Simulation summary

When Ga2AlSb3(11-20) surface (P3m1, #156) (8.8 Å film) is calculated with PBE, the average nearest-neighbor distance is 2.681 Å, the slab thickness between the outermost nuclei is 7.221 Å and the shortest interatomic distance is 2.667 Å.
We ran PBEsol on ordered Cd0.2Zn0.8Se(100) surface (I-4m2, #119) (8.1 Å film) and found that its average nearest-neighbor distance is 2.418 Å, its slab thickness between the outermost nuclei is 6.617 Å and its shortest interatomic distance is 2.387 Å.
When GeSiN2O(100) surface (P2_1, #4) (9.7 Å film) is calculated with PBE, the average nearest-neighbor distance is 1.691 Å and the slab thickness between the outermost nuclei is 8.142 Å.
We ran PBE+D3(BJ) on a 2D sheet of NbS2 (P-3m1, #164) (1 layer) and found that its average nearest-neighbor distance is 2.472 Å, its thickness d from the bottommost to the topmost atom is 3.101 Å and its a is 3.335 Å.
When ScNbO4(100) surface (Pmn2_1, #31) (10.2 Å film) is calculated with PBEsol, the average nearest-neighbor distance is 1.902 Å, the slab thickness between the outermost nuclei is 10.64 Å and the shortest interatomic distance is 1.717 Å.
We ran PBEsol on the (110) surface of TaWMo2 (Fm-3m) (6.7 Å film) and found that its average nearest-neighbor distance is 2.682 Å, its slab thickness between the outermost nuclei is 4.452 Å and its shortest interatomic distance is 2.645 Å.
We ran PBE+D3(BJ) on a 2D sheet of TiZrNTe2 (R3m, #160) (3 layers) and found that its average nearest-neighbor distance is 2.476 Å, its thickness d from the bottommost to the topmost atom is 26.10 Å and its mean spacing of neighbouring layers is 9.853 Å.
We ran PBE on the (110) surface of CsLiCrO4 (F-43m) (11.6 Å film) (remark: doubtful) and found that its average nearest-neighbor distance is 1.879 Å, its slab thickness between the outermost nuclei is 10.41 Å and its shortest interatomic distance is 1.623 Å.